DFT results

formula	system	functional	remark	result
SiO2 on polar GaN surfaces	O vacancy (charge 0; 2.5 Å into the amorphous SiO2 from the interface at the Ga face (0001) of GaN; nearest its centre are Si at 1.4 Å, Si at 1.4 Å and O at 2.1 Å) in a stack	PBEsol on HSE06 geometries	atoms' shifts narrowly missed their lab check; one small model of the interface	initial-state Ga 2p binding-energy shift caused by the defect (one atom 3.7 Å from the defect's centre) -0.12 eV; initial-state Ga 2p binding-energy shift caused by the defect (one atom 3.8 Å from the defect's centre) -0.13 eV; initial-state O 1s binding-energy shift caused by the defect (one atom 3.8 Å from the defect's centre) -0.02 eV; initial-state Ga 2p binding-energy shift caused by the defect (one atom 3.9 Å from the defect's centre) 0.25 eV; initial-state Si 2p binding-energy shift caused by the defect (one atom 4.0 Å from the defect's centre) 0.05 eV
a-Al2O3/a-In3GaZn2O8 stack	Ti on In's site with added H (charge +2; 1.9 Å into the amorphous In3GaZn2O8 from the interface; nearest its centre are O at 1.9 Å, H at 2.0 Å and Ti at 2.0 Å) in a stack	PBEsol on HSE06 geometries	atoms' shifts narrowly missed their lab check; one small model of the interface	initial-state Ga 2p binding-energy shift caused by the defect (one atom 4.5 Å from the defect's centre) 0.46 eV; initial-state O 1s binding-energy shift caused by the defect (one atom 4.6 Å from the defect's centre) 0.39 eV; initial-state Zn 2p binding-energy shift caused by the defect (one atom 4.7 Å from the defect's centre) 0.68 eV; initial-state In 3d binding-energy shift caused by the defect (one atom 4.7 Å from the defect's centre) 0.72 eV; initial-state O 1s binding-energy shift caused by the defect (one atom 4.7 Å from the defect's centre) 0.38 eV
epitaxial Al0.25Ga0.75N constrained to the in-plane lattice of its GaN(0001) substrate	N vacancy with added F (charge 0; 2.2 Å into the GaN from the interface at the Ga face (0001) of GaN; nearest its centre are F at 0.0 Å, Ga at 1.9 Å and Ga at 1.9 Å) in a stack	PBEsol on HSE06 geometries	atoms' shifts narrowly missed their lab check; one small model of the interface; the alloy is an ordered stand-in	initial-state Ga 2p binding-energy shift caused by the defect (one atom 2.8 Å from the defect's centre, the higher in value of 2 sorts there) 0.07 eV; initial-state N 1s binding-energy shift caused by the defect (one atom 2.8 Å from the defect's centre) 0.00 eV; initial-state N 1s binding-energy shift caused by the defect (one atom 2.9 Å from the defect's centre) 0.09 eV; initial-state N 1s binding-energy shift caused by the defect (one atom 3.0 Å from the defect's centre) 0.18 eV; initial-state Ga 2p binding-energy shift caused by the defect (one atom 3.1 Å from the defect's centre) 0.02 eV; initial-state Ga 2p binding-energy shift caused by the defect (one atom 3.2 Å from the defect's centre) 0.00 eV
Al2O3 on GaN(0001)	N vacancy (charge +1; 0.9 Å into the GaN from the interface at the N face (000-1) of GaN; nearest its centre are Ga at 1.9 Å, Ga at 1.9 Å and Ga at 1.9 Å) in a stack	PBEsol on HSE06 geometries	atoms' shifts narrowly missed their lab check; one small model of the interface; the glass has partly ordered	initial-state Ga 2p binding-energy shift caused by the defect (mean over 2 atoms 1.9 Å from the defect's centre, the lower in value of 2 sorts there) 0.79 eV; initial-state Ga 2p binding-energy shift caused by the defect (one atom 1.9 Å from the defect's centre, the higher in value of 2 sorts there) 0.89 eV; initial-state Al 2p binding-energy shift caused by the defect (one atom 2.5 Å from the defect's centre) 0.53 eV; initial-state O 1s binding-energy shift caused by the defect (one atom 2.6 Å from the defect's centre) 0.87 eV; initial-state O 1s binding-energy shift caused by the defect (one atom 2.7 Å from the defect's centre) 0.60 eV; initial-state O 1s binding-energy shift caused by the defect (one atom 2.8 Å from the defect's centre) 0.81 eV